First-principles data

formula & space group & case & functional & average nearest-neighbor distance [Å] & slab thickness between the outermost nuclei [Å] & separation of the closest pair of atoms [Å] \\
\hline
Sr3Ca4Zn (110) surface & No. 123 & 11.0 Å thin film & r²SCAN & 3.650 & 8.997 & 3.080 \\
Au13Cu2 (100) surface & No. 2 & 9.9 Å thin film & r²SCAN & 2.742 & 9.026 & 2.672 \\